crystal; symmetry; system; functional; remark; result
the reactant complex of the gas-phase abstraction NbH3Cp2 + CH3 → NbH2Cp2 + CH4; -; doublet; r2SCAN-D4//ωB97X-D3(BJ); not checked against measurements; H − H(separated reactants) at 298 K -4.6 kJ mol⁻¹
YF3(010); -; ligand transfer F* + AlCl(CH3)2 → Cl* + AlF(CH3)2, which hands Cl to a top Y atom (originally bonded to 8 F), 1.66 nm² cell; transition-state theory on HSE06-D3(BJ)//r2SCAN+rVV10; "r2SCAN+rVV10 missed its lab check on barriers; a higher saddle may lie on the way; a lower path may exist; the products lie above the transition state"; "base-10 logarithm of the forward rate constant in s⁻¹ at 150 °C, with the adsorbed state as the initial state 8.2; base-10 logarithm of the forward rate constant in s⁻¹ at 250 °C, with the adsorbed state as the initial state 9.0; base-10 logarithm of the forward rate constant in s⁻¹ at 350 °C, with the adsorbed state as the initial state 9.6"
β-Si3N4(0001) with 6.0 NH2 and 6.0 NH per nm²; -; "reaction Al-N-H* + AlCl3 → Al-N-AlCl2* + HCl (next cycle's ligand exchange; following N-H* + AlMe3 → N-AlMe2* + CH4 and then N-AlMe2* + NH3 → N-AlMe(NH2)* + CH4 and then N-AlMe(NH2)* + NH3 → N-Al(NH2)2* + CH4; the grafted Al is bonded to one N and two NH2 of the surface), 1.50 nm² cell"; RPBE//r2SCAN+rVV10; not checked against measurements; "binding energy of the reactant to the surface (negative if bound) -1.87 eV; E_rxn (non-interacting reactants to non-interacting products) -0.51 eV; E(adsorbed products before desorption) − E(separated reactants) -0.92 eV; volatile by-product desorption energy 0.40 eV"
the reaction IrO(cod)* → Ir(cod)* + O* on Ir(100); -; cod: 1,5-cyclooctadiene; rev-vdW-DF2; this method missed its lab check; activation energy from the adsorbed reactant 0.39 eV
Co at the coherent Rh(111)/Ru(0001) interface; -; 0.75 nm² of interface per solute atom, supercell with 1:1 surface cells, rotation angle 0°, in-plane strains in Ru of -0.6% and -0.6%; r²SCAN; "not checked against measurements; an idealized interface, with no sites tried inside the Ru"; min E_seg vs. substitutional solute in bulk Rh (E_seg < 0: segregation favored) 0.03 eV
C substituting for O near the a-HfO₂/a-InGaZnO₄ interface; -; 3.7 Å deep in a-InGaZnO₄, measured from interface 2; HSE; "one site in one model; a metastable level; includes a wider rearrangement of the stack; an unsure charge correction; this method missed its lab check"; thermodynamic charge-state transition energy (+5/+4) measured from the valence band top of amorphous InGaZnO₄ 1.04 eV
ZnInGaO₄ (indium gallium zinc oxide); R3m, no. 160; Li at the Zn position, ordered host, 1×10²⁰ defects per cm³ in charge state -1, at 300 K, within the RTA, excluding free-carrier scattering; PBEsol (partly with r2SCAN force constants) + T-matrix and Boltzmann transport; "the same calculation in r2SCAN missed its lab check on dopants that give free carriers; the defect's scattering is probably a little low; the real, disordered material conducts heat much less well"; phonon mean free path at 50% cumulative thermal conductivity 200 nm
N dopant at the O site of amorphous Ga-Zn-O with cation ratio Ga:Zn = 1:1; -; mean value over the sites; HSE; "a learned potential made the glass; not checked against measurements, and a related check on crystals missed; a single hole may be bound too weakly"; "trap depth Ec − Et (+/0) 1.59 eV; trap depth Ec − Et (0/-) 1.24 eV; trap level Et − Ev (+/0) 1.35 eV; trap level Et − Ev (0/-) 1.70 eV"